When the reaction P=O + H2 → P(H)-OH of one molecule with one P=O bond in amorphous Si₂₈B₆P₄O₇₅ (BPSG, 3 B : 2 P : 14 Si) (at one 1.46 Å bond picked for a low transition state, with the attacked P bonded to O at 1.46, O at 1.55, O at 1.57 and O at 1.57 Å, and the double bond's O to 1 P, at the transition state) is calculated with r²SCAN+rVV10 (remark: the glass is a bond-switching model; the highest of 2 saddles; a higher saddle may lie on the way), the net charge on the attacked P by Bader partitioning is 3.59 e, the Bader atomic charge of O in the double bond is -1.42 e, the Bader effective charge of the attacking H atom from the molecule is -0.50 e and the partial charge (Bader) on the transferred H is 0.67 e.